First-principles data

## Co6NbTaSc4 (space group I4/mmm)
SevenNet-0 (machine-learned potential) results
remark: without LO-TO splitting
highest zone-center phonon: 215 cm-1

## In3Se2S (space group P3m1)
rev-vdW-DF2 results
remark: doubtful: the gap is so narrow that the bands may be inverted
electron effective mass: 0.07 m_e

## CoFeTi2 (space group P4/mmm)
SevenNet-l3i5 (machine-learned potential) results
bulk modulus: 183 GPa

## CaGeAs2 (space group I-42d), under 0.5 GPa pressure
PBEsol results
volume: 25 Å³/atom

## AuPd4Ba2Sb3 (space group P-4m2)
PBEsol results
remark: without LO-TO splitting
highest zone-center phonon: 179 cm-1

## Sn3Ga2Cd2 (space group C2/c), P-1 site ordering, fraction of unlike pairs = 75%
HSE06 results
calculated band gap: 0.0 eV

## HgPbSe2 (space group Amm2), under 2 GPa pressure
vdW-DF3-opt2 results
density of states within about 0.2 eV of the Fermi level: 0.343 states/eV per atom
mean Fermi velocity: 4.221 10⁵ m/s

## Ga2CoTi (space group Cmcm)
LDA results
density of states within about 0.2 eV of the Fermi level: 0.566 states/eV per atom

## pyrite-type GeN2 (space group Pa-3), +1% biaxial strain in the (001) plane
HSE06 results
calculated band gap: 3.7 eV

## indium niobate (InNbO4) (space group P2/c)
LMBJ results
electron effective mass: 3.12 m_e

## ZnCd3MgS3Se2 (space group P1), P1 site ordering, fraction of unlike pairs = 47%
r2SCAN results
electron effective mass: 0.17 m_e

## YbCsBr3 (space group Pm-3m)
WC results
volume: 36 Å³/atom

## Sc5SeO4 (space group R-3m)
MACE-MPA-0 (machine-learned potential) results
remark: without LO-TO splitting
highest zone-center phonon: 359 cm-1

## NaLiZnS2 (space group P3m1), +1.5% biaxial strain in the (0001) plane
WC results
hole mass (harmonic mean over directions): 0.679 m_e

## carbon ditelluride (CTe2) (space group Cmce)
rVV10 results
bulk modulus: 11 GPa

## Li4Pd (space group Immm)
r2SCAN results
elastic Debye temperature: 272.6 K